Calculated properties

At the PET-OMat-S (machine-learned potential) level, MnFeCo2Ni4 in Pmm2 (+3% shear strain between [010] and [001]) shows an E_strain of 4.086 meV/atom and a shear stress of 3.934 GPa.

At the TPSS level, ordered CuAl0.5Ga0.5O2 in P-3m1, #164 ((0001)-plane biaxial strain: -2%) shows an E_strain of 9.640 meV/atom and an average in-plane stress (tensile positive) of -6.792 GPa.

At the SevenNet-l3i5 (machine-learned potential) level, PbSbS2Br in C2/m, #12 (+1% axial strain in the [100] direction) shows an E_strain of 0.262 meV/atom and a σ (uniaxial, tension positive) of 0.286 GPa.

At the PBE level, MoReS2Te2 in Imm2, #44 ((001)-plane biaxial strain: +1.5%) shows an E_strain of 2.425 meV/atom and an average in-plane stress (tensile positive) of 0.953 GPa.

According to PET-MAD-S 1.6 (machine-learned potential), TiMoIr3Co3 in P-4m2 (+1% biaxial strain in the (001) plane) has an E_strain of 3.500 meV/atom and an average in-plane stress (tensile positive) of 4.268 GPa.

According to PBE+D3(BJ), AgInCl4 in C2/m, #12 ((100)-plane biaxial strain: -0.75%) has an E_strain of 0.643 meV/atom and an average in-plane stress (tensile positive) of -0.453 GPa.

At the rigid-ion Morse (force field) level, SnGeO4 in P-421m (+2.25% shear strain between [100] and [001]) shows an E_strain of 2.365 meV/atom and a shear stress of 3.150 GPa.

At the PBEsol level, alpha-lead fluoride ((010) biaxial strain, ε∥ = +1%, ε⊥ = 0) shows an E_strain of 0.981 meV/atom and an average in-plane stress (tensile positive) of 0.957 GPa.

At the r2SCAN level, tungsten trisulfide in Pm-3m, #221 ((111) biaxial strain, ε∥ = +2.4%, ε⊥ = 0) shows an E_strain of 18.80 meV/atom and an average in-plane stress (tensile positive) of 4.819 GPa.

At the rev-vdW-DF2 level, 1T-tin diselenide in P-3m1, #164 (strained +1.8% in shear between [1-100] and [0001]) shows an E_strain of 0.250 meV/atom and a shear stress of 0.164 GPa.

At the PET-OMAD-S+D3(BJ) (machine-learned potential) level, ordered Hg0.5Zn0.5S in P3m1, #156 ((0001)-plane biaxial strain: +1.6%) shows an E_strain of 3.534 meV/atom and an average in-plane stress (tensile positive) of 1.636 GPa.

At the PET-OMat-S (machine-learned potential) level, W3Re in Immm, #71 (-1.6% axial strain in the [010] direction) shows an E_strain of 4.761 meV/atom and a σ (uniaxial, tension positive) of -6.036 GPa.

At the SevenNet-l3i5 (machine-learned potential) level, low quartz (silica) (+2% [0001] uniaxial strain, lateral dimensions fixed) shows an E_strain of 1.433 meV/atom and a σ (uniaxial, tension positive) of 1.701 GPa.

According to SevenNet-l3i5 (machine-learned potential), Hf2Ta2NbC5 in R-3m, #166 ((0001) biaxial strain, ε∥ = +2%, ε⊥ = 0) has an E_strain of 18.22 meV/atom and an average in-plane stress (tensile positive) of 11.91 GPa.

According to MACE-MPA-0+D3(BJ) (machine-learned potential), ordered CsSnBr1.5I1.5 in Pmmm, #47 ((001)-plane biaxial strain: +0.75%) has an E_strain of 0.787 meV/atom and an average in-plane stress (tensile positive) of 0.380 GPa.

At the PET-OMat-S (machine-learned potential) level, Pt3Zn3Sn2 in P-6m2, #187 ((0001) biaxial strain, ε∥ = +3%, ε⊥ = 0) shows an E_strain of 14.68 meV/atom and an average in-plane stress (tensile positive) of 3.996 GPa.

At the PBEsol level, GaB4N3P2 in R3m (+1% biaxial strain in the (0001) plane) shows an E_strain of 2.573 meV/atom and an average in-plane stress (tensile positive) of 4.598 GPa.

At the PBEsol level, Cs2NaAlCl6 in Fm-3m, #225 ((001)-plane biaxial strain: -2%) shows an E_strain of 3.566 meV/atom and an average in-plane stress (tensile positive) of -1.121 GPa.

At the GFN1-xTB (tight binding) level, GaAl3PAs3 in R3m (+2% biaxial strain in the (0001) plane) shows an E_strain of 7.036 meV/atom and an average in-plane stress (tensile positive) of 2.483 GPa.

At the PBE+D3(BJ) level, tetradymite-type Sb2SeTe2 in R-3m, #166 ((0001) biaxial strain, ε∥ = +1.5%, ε⊥ = 0) shows an E_strain of 4.224 meV/atom and an average in-plane stress (tensile positive) of 1.506 GPa.

At the PBEsol level, HfTi2N3 in P-3m1 (-0.8% biaxial strain in the (11-20) plane) shows an E_strain of 2.492 meV/atom and an average in-plane stress (tensile positive) of -4.885 GPa.

At the MACE-MPA-0 (machine-learned potential) level, PdAuSn8 in C222, #21 (+1.6% [010] uniaxial strain, lateral dimensions fixed) shows an E_strain of 1.443 meV/atom and a σ (uniaxial, tension positive) of 1.109 GPa.

At the MACE-MPA-0+D3(BJ) (machine-learned potential) level, YSc2In2N5 in Immm, #71 ((001)-plane biaxial strain: +1.6%) shows an E_strain of 8.048 meV/atom and an average in-plane stress (tensile positive) of 6.354 GPa.

At the PBEsol level, ordered NbAs0.75P0.25 in C2, #5 ((010)-plane biaxial strain: -0.8%) shows an E_strain of 2.444 meV/atom and an average in-plane stress (tensile positive) of -2.818 GPa.